[HSE06 hybrid DFT] Ni3GeSi2, (001)-oriented slab, ~8 Å thick ({101} of the parent tetragonal lattice): electronic density of states near the Fermi level (within about 0.2 eV) = 0.310 states/eV per atom
[r2SCAN meta-GGA] rhombohedral Co2Pd3(10-11) (R-3m, No. 166), t_film = 6.9 Å: E_vac − E_F = 4.8 eV
[HSE06 hybrid DFT] tetragonal Zr2AuZn (I4/mmm, No. 139), neutral Zr_i, 32-atom supercell, referenced to the pure elements (remark: doubtful: it includes the strain energy of another functional's geometry): E_f = 2.4 eV
[DFT-LDA] InGa3AsSb3 (Cm), neutral Sb vacancy (next to 5 Ga and 2 Sb), 32-atom cell, from the pure elements (remark: doubtful: it includes the strain energy of another functional's geometry): E_f = 0.9 eV
[DFT (PBEsol)] orthorhombic Cu2GeS3 (Cmc2_1, No. 36) (remark: without LO-TO splitting): highest phonon wavenumber at q = 0 (without LO–TO splitting) = 396 1/cm
[HISS] orthorhombic Si2CN4 (Aea2, No. 41), Ni_C, doped with 25% nickel: calculated maximum gap around the Fermi energy = 3.131 eV, calculated energy of the lowest unoccupied state relative to the highest occupied state = 2.880 eV
[HISS+SOC] PdCu3 (I4/mmm): calculated E_gap = 0.0 eV [experiment: PdCu3 (Fm-3m): band gap = 0 eV (a metal, no gap)]
[HISS] Sr3CaS4 (P4/mmm), (110) surface, 5.9 Å film: conduction band minimum below the vacuum level = 1.3 eV